DFT results

r²SCAN run on NdZn5 in P6/mmm, #191 finished: mean phonon frequency ⟨ω⟩ for Nd atoms = 100 cm-1, mean phonon frequency ⟨ω⟩ for Zn atoms = 137 cm-1
r2SCAN+U run on Ba3MnTa2O9 in P-3m1 finished: mean phonon frequency ⟨ω⟩ for Ba atoms = 104 cm-1, mean phonon frequency ⟨ω⟩ for Mn atoms = 195 cm-1, mean phonon frequency ⟨ω⟩ for Ta atoms = 181 cm-1, mean phonon frequency ⟨ω⟩ for O atoms = 391 cm-1